DFT results

| crystal | system | functional | remark | result |
|---|---|---|---|---|
| clean TiN(100) | H2 adsorbed on a full inhibitor layer of butylamine (bound by BuNH2 → C4H10N* + ½ H2; 5.6 per nm²), 10 Pa gas pressure, 1.78 nm² cell | transition-state theory on r2SCAN+rVV10 | this method missed its lab check on layers' densities and losses | lg θeq for molecular adsorption at 250 °C, with no reactions considered -9.9 |
| pristine W(110) | reaction HfCl4 → HfCl3* + Cl* at a full inhibitor layer of butylsilane (bound by SiH3(nBu) → SiC4H11* + ½ H2; 4.7 per nm²), less one molecule per cell,, slab cell with a surface area of 1.48 nm² | r2SCAN+rVV10 | not checked against measurements; from a constrained structure, not a true saddle; the reference layer relaxed to a lower form; the top may be a constrained point on the way into the layer | energy of the transition state with respect to the separated reactants -0.02 eV; change in transition-state energy due to the inhibitor (inhibited − uninhibited, most favorable site on each) 3.00 eV |
| α-cristobalite SiO2(101) at a coverage of 4.9 Cl nm⁻² | (cyclopentadienyl)tris(dimethylamido)hafnium adsorbed, slab cell with a surface area of 1.63 nm² | optB88-vdW//r2SCAN+rVV10 | not checked against measurements | molecular ΔE_ads (negative for binding) -0.84 eV |
| a-HfO2 with an OH site density of 6.7 sites/nm² | reaction O-H* + Hf(OiPr)4 → O-Hf(OiPr)3* + iPrOH (Hf(OiPr)4 = tetraisopropoxohafnium) at a full inhibitor layer of (dimethylamino)trimethylsilane (bound by SiMe3(NMe2) + H* → SiC3H9* + C2H7N; 2.5 per nm²), 10 Pa gas pressure, 1.19 nm² cell | transition-state theory on rev-vdW-DF2//r2SCAN+rVV10 | not checked against measurements; a surface atom is drawn up, over an unknown barrier; crowded by its periodic images; from a constrained structure, not a true saddle; one patch of a glass that a learned potential made; the top may be a constrained point on the way into the layer; with estimated vibrations | log10 of the net rate per site in s⁻¹ at 150 °C, ignoring competing reactions -9.0; log10 of the net rate per site in s⁻¹ at 250 °C, ignoring competing reactions -8.1; log10 of the net rate per site in s⁻¹ at 350 °C, ignoring competing reactions -7.5 |
| pristine Cu(111) | HfCl4 adsorbed on a full inhibitor layer of 1,2-ethanedithiol (bound by ethanedithiol → C2H5S2* + ½ H2; 6.1 per nm²), less one molecule per cell,, 10 Pa gas pressure, 1.48 nm² cell | transition-state theory on optB88-vdW//r2SCAN+rVV10 | not checked against measurements; the reference layer relaxed to a lower form; with estimated vibrations | lg θeq for molecular adsorption at 250 °C, with no reactions considered -1.2 |
| pristine Ru(0001) | reaction Ru(EtCp)2 → C14H17Ru* + H* (by C-H scission; Ru(EtCp)2 = bis(ethylcyclopentadienyl)ruthenium) at a full inhibitor layer of butyl(dimethylamino)dimethylsilane (bound by SiMe2(nBu)(NMe2) → SiC8H20N* + ½ H2; 1.9 per nm²), slab cell with a surface area of 1.57 nm² | rev-vdW-DF2//r2SCAN+rVV10 | not checked against measurements; the inhibitors move aside, over an unknown barrier | energy change of reaction from isolated reactants to adsorbed products -0.06 eV |
| Si(100)-(2×1), with one OH and one H on each dimer, and every OH on the same side of the row | reaction O-H* + HfCp(NMe2)3 → O-Hf(C5H5)(NMe2)2* + HNMe2 (HfCp(NMe2)3 = (cyclopentadienyl)tris(dimethylamido)hafnium), 1.18 nm² cell, gas at 10 Pa | transition-state theory on HSE06-D3(BJ)//r2SCAN+rVV10 | r2SCAN+rVV10 missed its lab check on sticking probabilities | log10 of the net rate per site in s⁻¹ at 150 °C, ignoring competing reactions 4.1; log10 of the net rate per site in s⁻¹ at 250 °C, ignoring competing reactions 4.1; log10 of the net rate per site in s⁻¹ at 350 °C, ignoring competing reactions 4.0; log10 of the net rate per site in s⁻¹ at 450 °C, ignoring competing reactions 3.5 |
| pristine Mo(110) | inhibitor layer of iodoethane (bound by EtI → C2H5* + I*), slab cell with a surface area of 1.54 nm² | optB88-vdW//r2SCAN+rVV10 | r2SCAN+rVV10 missed its lab check on layers' densities and losses | incremental reaction energy per molecule from 0 to 0.7 molecules per nm² -3.47 eV |
| bare cubic TaN(100), distorted | HfCl4 adsorbed on a full inhibitor layer of butylphosphonic acid (bound by BuPO3H2 → PC4H10O3* + ½ H2; 5.2 per nm²), 10 Pa gas pressure, 1.54 nm² cell | transition-state theory on optB88-vdW//r2SCAN+rVV10 | not checked against measurements; includes a change in the slab's buckling; the ideal slab's distortion is peculiar to this cell; with estimated vibrations | lg θeq for molecular adsorption at 250 °C, with no reactions considered -7.5 |